When Al3 As4 Bi1 Ga2 In1 Sb1 [Cm] is calculated with r²SCAN0, the mixing energy relative to InGa$_{2}$Al$_{3}$As$_{4}$Sb$_{2}$ and InGa$_{2}$Al$_{3}$As$_{4}$Bi$_{2}$ in the Cm structure is 0.921 meV atom⁻¹.